Calculations on a (11-20) slab of rhombohedral BaRhAg2In4 (R-3m) (4.6 Å thick layer) with DFT (r2SCAN) yield a density of states within about 0.2 eV of the Fermi level of 0.593 states/eV per atom.
Calculations on neutral antisite Co on the Au sublattice (Co_Au) in tetragonal V2Co2Au (P4/mbm) (30-atom host supercell, chemical potentials taken from the elemental phases) with DFT-PBEsol yield a formation energy of 0.38 eV.
Calculations on monoclinic ordered Sr1.5Ca0.5YO3 (Cm) with DFT-PBEsol yield a volume of 14.9 Å³/atom.
Calculations on a (010) slab of monoclinic Co2AgCu2Al5 (Cm) (6.0 Å thick layer) with hybrid DFT (HSE06) yield a computed band gap of 0.00 eV.